Formula & Method & Remark & Result \\
\hline
monolayer PdSe2 on As(0001) & r2SCAN+rVV10 & - & work of adhesion W$_{adh}$ for rigid separation 0.304 J m-2; interlayer distance 3.01 Å; WF of the contact 4.55 eV; ΔE$_{vac}$ on adding the sheet 0.0754 eV \\
tetragonal ZrO$_2$(100)/NiF$_2$(100) junction & r2SCAN+rVV10 & - & separation work 1.15 J m-2; shortest nearest-neighbor distance across the interface 1.83 Å; interface dipole potential -2.26 eV \\
ZnSe$_2$(100) contacted by Al(100) & r2SCAN+rVV10 with HSE06 band edges & this method failed a lab check: a barrier's change between two metals on one substrate & Schottky barrier to the conduction band 1.53 eV; Schottky barrier to the valence band 0.124 eV \\
GaSb(110)/tetragonal ZrO$_2$(100) junction, lattice match 3 & r2SCAN+rVV10 & - & separation work 0.579 J m-2; shortest nearest-neighbor distance across the interface 1.83 Å; interface dipole potential 1.28 eV \\